Task: estimate the DFT-PBE result for MnFeCo2Ni4 (space group Pmm2) (+1% biaxial strain in the (010) plane).
Answer: a-axis length 3.588 angstrom, b-axis lattice constant 3.521 angstrom, c 7.174 angstrom, mass density 8.491 g/cm³, average nearest-neighbor distance ⟨dNN⟩ 2.493 angstrom and shortest Fe–neighbor distance in the first coordination shell 2.464 angstrom